DFT results

Compound	Case	Method	Remark	Result
H-covered Si(001)-2×1	band of the Ge-H stretch of GeH bonded to B, Ge and two Si (one mode per cell) at the reacting site after the step BH3(g) + H* → BH2* + H2(g) (at a surface Ge atom next to Ge), 2.4 nm² cell	DFT (PBEsol)	not checked against measurements; the product may have lower forms; rough, from few k-points	total in-plane IR intensity per cell (both components added) 110 km/mol
α-cristobalite SiO2(101) with 4.9 NH2 per nm²	band of the C-H stretch of CH3 bonded to N (mixed with the antisymmetric C-H stretch of CH3 bonded to C; the higher in wavenumber of 2 such; 2 modes per cell) at the reacting site after the step N-H* + Hf(NEtMe)4 → N-Hf(NEtMe)3* + HNEtMe, 1.6 nm² cell	DFT (PBEsol)	not checked against measurements; one of several forms of this termination; the product may have lower forms	IR intensity per cell from the dynamic dipole normal to the surface 0.2 km/mol